Rh<sub>3</sub>Ba<sub>8</sub>Se (R-3m)
functional: r2SCAN+rVV10
E<sub>exf</sub>: 33.6 meV Å⁻²
layer exfoliation energy (ΔE<sub>exf</sub>): 202 meV per atom
monolayer density of states at the Fermi level: 1.23 per eV per atom
work function of the layer: 2.42 eV
layer thickness d (between outermost atomic centres): 3.37 Å

Sr2FeO3Br (P4/nmm)
functional: r2SCAN+U+rVV10
E<sub>exf</sub>: 19.8 meV Å⁻²
layer exfoliation energy (ΔE<sub>exf</sub>): 22 meV per atom
monolayer IP: 6.59 eV
electron affinity of the monolayer: 3.74 eV

C12H12CdCl2N2O2 (P-1)
functional: r2SCAN+rVV10
E<sub>exf</sub>: 21.8 meV Å⁻²
layer exfoliation energy (ΔE<sub>exf</sub>): 27 meV per atom
monolayer IP: 5.41 eV
electron affinity of the monolayer: 2.31 eV

MnGe<sub>6</sub>Se<sub>8</sub> (R-3)
functional: r2SCAN+rVV10
E<sub>exf</sub>: 18.9 meV Å⁻²
layer exfoliation energy (ΔE<sub>exf</sub>): 90 meV per atom
monolayer IP: 5.59 eV
electron affinity of the monolayer: 4.79 eV

AlGa<sub>2</sub>Te<sub>3</sub> (C2/m)
functional: r2SCAN+rVV10
E<sub>exf</sub>: 14.1 meV Å⁻²
layer exfoliation energy (ΔE<sub>exf</sub>): 56 meV per atom
monolayer IP: 5.27 eV
electron affinity of the monolayer: 3.35 eV

sodium tellurate dihydrate (Na<sub>2</sub>H<sub>4</sub>TeO<sub>6</sub>) (C2/c)
functional: r2SCAN+rVV10
E<sub>exf</sub>: 58.6 meV Å⁻²
layer exfoliation energy (ΔE<sub>exf</sub>): 132 meV per atom
exfoliation energy without layer relaxation: 79.8 meV Å⁻²

Pd<sub>3</sub>NiTe<sub>8</sub> (C2/m)
functional: r2SCAN+rVV10
E<sub>exf</sub>: 38.5 meV Å⁻²
layer exfoliation energy (ΔE<sub>exf</sub>): 178 meV per atom
monolayer IP: 4.61 eV

CuAgI<sub>2</sub>Br<sub>6</sub> (P-1)
functional: r2SCAN+rVV10
E<sub>exf</sub>: 20.3 meV Å⁻²
layer exfoliation energy (ΔE<sub>exf</sub>): 109 meV per atom
monolayer IP: 6.54 eV

C8H8CdN4S2 (C2/c)
functional: r2SCAN+rVV10
E<sub>exf</sub>: 17.5 meV Å⁻²
layer exfoliation energy (ΔE<sub>exf</sub>): 32 meV per atom
monolayer IP: 5.74 eV
electron affinity of the monolayer: 1.88 eV

AgPH<sub>2</sub>Se<sub>2</sub> (C2/m)
functional: r2SCAN+rVV10
E<sub>exf</sub>: 19.2 meV Å⁻²
layer exfoliation energy (ΔE<sub>exf</sub>): 60 meV per atom
monolayer IP: 4.90 eV
electron affinity of the monolayer: 2.58 eV

VSiTe<sub>3</sub> (P-1)
functional: r2SCAN+rVV10
E<sub>exf</sub>: 19.7 meV Å⁻²
layer exfoliation energy (ΔE<sub>exf</sub>): 80 meV per atom
monolayer IP: 5.32 eV

AgSrTeI (R-3m)
functional: r2SCAN+rVV10
E<sub>exf</sub>: 10.9 meV Å⁻²
layer exfoliation energy (ΔE<sub>exf</sub>): 26 meV per atom
monolayer IP: 5.67 eV
electron affinity of the monolayer: 3.38 eV